## Cs2MnF6 (cesium hexafluoromanganate(IV)) (Fm-3m)
revPBE results
magnetic moment per atom: 0.33 μB per atom